DFT results

DFT (r2SCAN) run on cubic PtSbSn (space group P213, No. 198) finished: density = 10.39 g/cm³, energy above competing phases = 75 meV/atom, cohesive energy = 4.24 eV/atom, states at Fermi level = 0.64 per eV per atom
DFT (r2SCAN) run on monoclinic B2Cu2S3 (space group C2/m, No. 12) finished: density = 3.83 g/cm³, cohesive energy = 4.48 eV/atom
DFT (PBEsol) run on monoclinic BHf3N (space group P21/m, No. 11) finished: density = 13.14 g/cm³, states at Fermi level = 0.54 per eV per atom
r2SCAN+U run on orthorhombic Mn2O4Sr (space group Ama2, No. 40) finished: density = 5.25 g/cm³, energy above competing phases = 39 meV/atom
DFT (PBE) run on Cs3KTe (space group Pm-3m) finished: density = 2.20 g/cm³, energy above competing phases = 86 meV/atom, cohesive energy = 1.63 eV/atom, states at Fermi level = 0.19 per eV per atom
r2SCAN+rVV10 run on monoclinic C7Cl5F3 (space group Cm, No. 8) finished: density = 2.08 g/cm³, energy above competing phases = 117 meV/atom, cohesive energy = 4.74 eV/atom
r2SCAN+rVV10 run on orthorhombic Mn3O6Rb (space group Cmcm, No. 63) finished: density = 4.01 g/cm³, energy above competing phases = 11 meV/atom, cohesive energy = 4.95 eV/atom
r2SCAN+U run on monoclinic MnO6Sr2Ta (space group C2/m, No. 12) finished: density = 6.73 g/cm³, energy above competing phases = -23 meV/atom